Calculated properties

Q: What does B2GP-PLYP-D3(BJ)//ωB97X-D3(BJ) give for the gas-phase dissociative ionization e⁻ + Hf(NHMe)(NMe2)3 → Hf(NHMe)(NMe2)2 + NMe2⁺ (rearranged) + 2 e⁻ (remark: not checked against measurements)?
A: The reaction threshold energy from thermochemistry at 0 K is 9.89 eV.

Q: What does HSE06 on r2SCAN+rVV10 geometries give for α-In$_{2}$Se$_{3}$-prototype monolayer AlInSSe$_{2}$ (top to bottom Se-In-S-Al-Se) (the polar form is the one with its fourfold metal below, uniform polarization reversal at fixed lattice) (remark: not checked against measurements; may be much lower on another path; not at this method's own saddle)?
A: The forward switching barrier from the polar form is 363.63 meV per 5-atom cell.

Task: estimate the optB88-vdW//rev-vdW-DF2 result for SiCH3* dissociation to CH3* and Si* on CoSi2(110) with mixed Co/Si termination (remark: the same calculation in rev-vdW-DF2 missed its lab check).
Answer: activation energy (E$_{a}$) relative to the adsorbed reactant state 1.44 eV

Task: estimate the DD-PBE0 on r2SCAN geometries result for an extra Mn atom in organosilicate glass (SiCOH) with one methyl group to each Si (mean over cells' lowest sites) (remark: not checked against measurements; the glass is a bond-switching model).
Answer: charge-state transition level (+2/+1) referenced to the VBM 4.82 eV and charge-state transition level (+1/0) referenced to the VBM 5.21 eV

Q: What does ωB97M-V with measured sublimation enthalpies give for the reaction Rh(acac)(cod)(g) + 1/2 CH3OH(g) → Rh(s) + cod(g) + Hacac(g) + 1/2 HCHO(g) (Hacac: acetylacetone (enol), acac: acetylacetonate, cod: 1,5-cyclooctadiene) (remark: this method missed its lab check)?
A: The heat of reaction at 298 K (ΔH) is -0.03 eV.

Q: What does r2SCAN + harmonic transition-state theory give for a regular Si–Si bond near the relaxed Si$_{0.25}$Ge$_{0.75}$(001)/SiO$_{2}$ interface (0.7 Å into the Si0.25Ge0.75 from interface 2, total charge 0, reaction: Si-Si + HF → Si-F + H-Si) (remark: one path at one site in one model; an end point may not be fully relaxed; only H's modes are counted; no tunnelling; not checked against measurements)?
A: The hydrogen-to-deuterium isotope effect on the forward reaction rate at 125 °C is 4.5, the hydrogen-to-deuterium isotope effect on the forward reaction rate at 400 °C is 2.6, the reverse H/D kinetic isotope effect at 125 °C is 2.2 and the reverse H/D kinetic isotope effect at 400 °C is 1.7.

Q: What does PBEsol give for the band of the bend of OH bonded to three Al (the 2nd highest in wavenumber of 4 such; one mode per cell) at the reacting site after the step O-H* + SiMe3(NMe2) → O-SiMe3* + HNMe2 on hydroxylated α-Al2O3(1-102), with 4.1 terminal OH and 4.1 bridging OH per nm² (1.2 nm² cell) (remark: not checked against measurements; the product may have lower forms)?
A: The IR band intensity per simulation cell (electric field along the surface normal) is 1.1 km/mol.

Q: What does r2SCAN give for an O atom (bonded to 4 In; 2.78 Å from the defect) at interstitial H (charge -1; as H on metal; nearest metals In at 1.8 Å, In at 1.8 Å, In at 3.2 Å, In at 3.5 Å and In at 3.6 Å) in amorphous In-Zn mixed oxide with a molar In-to-Zn ratio of 2:1 (remark: such values missed their lab check; a learned potential made the glass; usually not the lowest form at this charge; includes a lasting rearrangement of the glass)?
A: The ¹⁷O quadrupole coupling constant (C_Q) is 3.03 MHz and the quadrupole asymmetry parameter η is 0.82.

Task: estimate the optB88-vdW//rev-vdW-DF2 result for Al(CH$_{3}$)$_{2}$Cl/Al-terminated RuAl(100) with an F precoverage of 13.0 nm⁻² (1.07 nm² cell) (remark: the same calculation in rev-vdW-DF2 missed its lab check on clean surfaces; the surface itself rearranges; the layer rearranges into a higher form than its reference, and a lower one may exist; an adsorbed state may be short-lived).
Answer: adsorption energy E$_{ads}$ (negative = bound) -1.67 eV

Q: What does r2SCAN with semicore states give for an O atom (bonded to 4 Zn at 1.88 to 2.03 Å) in amorphous In-Zn mixed oxide with a molar In-to-Zn ratio of 1:5 (defect-free, quenched sample 3) (remark: such values missed their lab check; a learned potential made the glass; the sign means little, as η is near 1)?
A: The ¹⁷O quadrupole coupling constant (C_Q) is -1.80 MHz.

Q: What does r2SCAN give for Be on Ga's site next to Sn on Ga's site in beta-Ga2O3 in C2/m (in its lowest form at each charge) (remark: the supercell may bias an open shell's anisotropy; not checked against measurements)?
A: The lowest eigenvalue of the elastic dipole tensor in charge state +1, with the Fermi level at the VBM (positive for lattice expansion) is -1.8 eV, the median eigenvalue of P$_{ij}$ for q = +1 and E$_{F}$ = E$_{v}$ (positive = lattice expansion) is -1.1 eV and the largest elastic dipole eigenvalue at charge +1, Fermi energy at the valence-band maximum (positive if the lattice expands) is 0.5 eV.

Task: estimate the RPBE result for diffusion of the pair of substitutional Cu and a vacancy on Si sites along the (114)[1-10] symmetric tilt grain boundary in C11b WSi2 (remark: not checked against measurements).
Answer: E$_{m}$ along [1$\bar{1}$0] 1.25 eV and E$_{m}$ along [22$\bar{1}$] 3.19 eV

Task: estimate the RPBE ΔSCF on r2SCAN+rVV10 geometries result for an N atom (in H3N2; bonded to 2 H and N, and to Cu of the surface) of the adsorbed product of the step N2H4 → NHNH2* + H* (N2H4 dissociates at a bond to H) on Cu(111) (clean surface) (coverage 1.14 per nm²) (remark: the product may have lower forms).
Answer: binding energy of the N 1s photoemission line (zero at the Fermi level, calibrated using one measured line) 400.23 eV

Q: What does ωB97M-V/SMD//B3LYP-D4 give for the aqueous cleavage of the Ti-N bond of Ti(OOH)(OH)2-NHTi(OH)3 (a cluster model of titanium nitride in peroxide) by HO2⁻ (keeping its O-O bond) (3 further explicit waters, etchant at 1 mol/L, a path on which the metal first binds the new group) (remark: this method missed its lab check; includes the metal's uptake of water; the metal may hold too few waters; forms with a further bridge, which can be much lower, were left out)?
A: The electronic energy of the fourth intermediate relative to the separated reactants (with the bond whole and a new group other than water on the metal) is -192.9 kJ/mol, the electronic energy of the fourth transition structure (breaking of the Ti–N bond) measured from the reactants at infinite separation is -145.7 kJ/mol and the product complex (PC) electronic energy relative to infinitely separated reactants is -243.3 kJ/mol.

Task: estimate the rev-vdW-DF2 result for MoF$_{6}$(ads) on Mo$_{3}$Si(110) (Si-term., 5.9 CH$_{3}$/nm² preadsorbed) (1.35 nm² cell) (remark: the layer rearranges into a higher form than its reference, and a lower one may exist).
Answer: closest F(ads)–Si(surf) contact 1.78 Å, closest F(ads)–Mo(surf) contact 2.15 Å and maximum Mo-F bond length within the adsorbate 2.14 Å

Task: estimate the r2SCAN-D4//ωB97X-D3(BJ) result for an intermediate formed when ZrF$_{4}$ undergoes gas-phase ligand exchange with SiH$_{2}$Cl$_{2}$ to yield ZrHF$_{3}$ and SiHCl$_{2}$F (singlet, with both the old and the new bonds) (remark: not checked against measurements).
Answer: enthalpy relative to the separated reactants at 298 K 61.0 kJ/mol

Task: estimate the r2SCAN result for m-phase Hf$_{0.5}$Zr$_{0.5}$O$_{2}$ (P21/c) with a cerium content of 12.5% of all cations (clamped to the polar phase's (111) plane at +2% biaxial strain, in its own lowest orientation, one quasi-random Hf14Zr14Ce4O64 cell) (remark: not checked against measurements).
Answer: energy relative to the polar orthorhombic Pca2_1 film 2.5 meV per formula unit

Task: estimate the LDA result for a 6-layer MoS$_{2}$ stack with AbA CaC AbA BcB AbA BcB stacking (sites lettered from the bottom, anions in capitals) (remark: not checked against measurements).
Answer: theoretical energy band gap 0.8 eV

Q: What does PBEsol at r2SCAN's lattice give for the Al–vacancy complex ($\mathrm{Al_{Si}}$–$\mathrm{V_{C}}$) in 4H-silicon carbide (4H polytype, charge -1, Cs symmetry) (remark: the ground state's spin is unsure)?
A: The mean separation of the defect's aluminum atom from 3 neighbouring carbon atoms is 1.995 Å.

Q: What does r2SCAN give for diamond-structure Ge (Fd-3m) in which Be replaces 1.56% of the atoms (N_Be = 6.8×10²⁰ cm⁻³) (periodic array of neutral dopants, at the undoped r2SCAN lattice, no spin-orbit coupling, conduction band edge taken at L) (remark: not checked against measurements)?
A: The height of the valence-band maximum (VBM) above the Fermi energy is 0.482 eV and the depth of the Fermi level below the CBM is 0.891 eV.

Q: What does optB88-vdW//rev-vdW-DF2 give for MoH2(EtCp)2 adsorbed on Mo(110) precovered with 9.1 NH per nm² (1.75 nm² cell) (remark: the same calculation in rev-vdW-DF2 missed its lab check on clean surfaces; the layer rearranges into a higher form than its reference, and a lower one may exist; an adsorbate's ring lies on the surface, and has nearly left its metal; it may split as it lands; the layer has a lower arrangement that the search missed)?
A: The change in adsorption energy relative to the clean surface (positive = weaker binding) is 2.30 eV.

Q: What does r2SCAN give for Cd diffusion by exchange with a vacancy in WC (tungsten carbide) in P$\bar{6}$m2, No. 187 (on W's site, paired with a vacancy of W)?
A: The cadmium Bader net charge in the minimum-energy state is 0.71 e, the μ(Cd) in the lowest-energy state is 0 μ_B, the defect relaxation volume in the ground state is 3.1 Å^3, the shortest Cd-C distance in the lowest-energy state is 2.27 Å and the shortest Cd-W distance in the lowest-energy state is 2.94 Å.

Task: estimate the ωB97M-V/C-PCM//B3LYP-D4 result for the aqueous cleavage of the Ge-Ge bond of GeH3-GeH3 (a cluster model of germanium) by F⁻ with NH4⁺ (3 further explicit waters, etchant at 1 mol/L, its parts already together, direct path with no adduct) (remark: this method missed its lab check; no saddle was found, so a constrained structure stands in for it).
Answer: Gibbs free energy change from the isolated reactants to the first transition state, where the germanium–fluorine bond forms and the germanium–germanium bond breaks, at 25 °C 144.2 kJ/mol and Gibbs free energy of TS2 (Ge–O bond formation) relative to the separated reactants at 25 °C 142.1 kJ/mol

Q: What does r2SCAN ΔSCF on r2SCAN+rVV10 geometries give for an N atom (in C16H41HfN4; bonded to 2 C and Hf; N-C 1.46 Å, N-Hf 2.11 Å) of reacted Hf(NEt2)4 (turned into C16H41HfN4 (with H from the slab, on O)) on α-cristobalite SiO$_{2}$(101) slab with single (Q3) silanols at a coverage of 4.9 nm⁻² (coverage 0.61 per nm²) (remark: not checked against measurements; other products may be lower)?
A: The nitrogen 1s core-electron binding-energy shift relative to N bonded to 2 C and Hf in gaseous Hf(NEt2)4 is -0.53 eV and the initial-state part of the N 1s shift (relative to N bonded to 2 C and Hf in gaseous Hf(NEt2)4) is -0.01 eV.

Task: estimate the PBEsol ΔSCF on r2SCAN+rVV10 geometries result for a surface Ir atom (bonded to 9 Ir, and to N of the adsorbate; 0.1 Å above the adsorbate-free surface's top heavy atom) beside reacted SiH2(NEt2)2 (split into C8H20N2Si (on Ir) and 2 × H (on Ir)) on Ir(111) (clean surface) (coverage 0.63 per nm²) (remark: its lab check passed, but had no case like this; other products may be lower).
Answer: binding energy of the Ir 4f7/2 photoemission line (zero at the Fermi level, calibrated using one measured line) 60.64 eV and Ir 4f7/2 relative binding energy (substrate line set to zero) -0.17 eV

Task: estimate the HSE06 result for a Bi-on-Zn substitution ($\mathrm{Bi_{Zn}}$) in ZnO (zinc oxide) (net spin 0 μB at charge +3 and 1 μB at charge +2).
Answer: generalised configuration coordinate offset ΔQ between the +3 and +2 charge states 6.15 amu^½ Å and largest atomic displacement between the +3 and +2 charge states 0.65 Å

Task: estimate the B3LYP-D4/C-PCM result for the fourth transition state in the aqueous cleavage of the Si-N bond of SiF3-NHSiF3 (a cluster model of silicon nitride) by water (3 further explicit waters, in pure water, associative path; at this point: Si-N breaks).
Answer: Si–N distance to the leaving group 2.371 Å and modulus of the imaginary frequency ω$_{i}$ 112 cm^-1

Q: What does r2SCAN on HSE06 geometries give for Ti at an interstitial site ($\mathrm{Ti_{i}}$) in Ge (germanium) (at the measured lattice, charge +1, spin 3/2, about Td symmetry, nucleus: Ge with 4 Ge at 2.45 Å, 6.33 Å from the atom with the most spin, mean of 24 alike)?
A: The integrated spin magnetization in the atom's Voronoi volume is 0.005 electrons.

Task: estimate the r2SCAN+rVV10 result for acetylacetone (enol) adsorbed on GaN(10-10), with one F on each top Ga and one H on each top N (coverage 1.01 per nm², intact).
Answer: energy cost of deforming the surface to its adsorbed geometry 0.08 eV, adsorbate contribution to the deformation energy 0.03 eV, interaction energy between the deformed adsorbate and the deformed surface -0.99 eV and nonlocal dispersion contribution to the adsorption energy -0.36 eV

Task: estimate the PBEsol result for the band of the rock of NH2 bonded to Al (mixed with the wag of NH2 bonded to Al; the lower in wavenumber of 2 such; one mode per cell) at the reacting site after the step N-H* + Hf(NMe2)4 → N-Hf(NMe2)3* + HNMe2 on AlN(10-10), with one NH2 on each top Al and one H on each top N (0.9 nm² cell) (remark: not checked against measurements; the product may have lower forms; less sure, as it couples to atoms that were held; rough, from few k-points).
Answer: integrated IR absorption intensity per cell, summed over both in-plane polarisations 72 km/mol

Task: estimate the r2SCAN on HSE06 geometries result for the O–Sn complex ($\mathrm{O_{C}}$–$\mathrm{Sn_{C}}$) in cubic diamond (carbon) (charge +1, spin 1/2, about Cs symmetry, nucleus: C with 4 C at 1.53 to 1.54 Å, 3.7 Å from the atom with the most spin, mean of 2 alike).
Answer: integrated spin magnetization in the atom's Voronoi volume 0.011 electrons

Task: estimate the TASK result for O vacancy near the amorphous ZrO$_{2}$/amorphous Al$_{2}$O$_{3}$ interface (3.2 Å into the amorphous ZrO2 from interface 1, at a site bonded to 3 Zr) (remark: one site in one model; a lower structure may be missing; the same calculation in HSE06 missed its lab check).
Answer: U_eff = E(q+1) + E(q−1) − 2E(q) at q = +1 -0.08 eV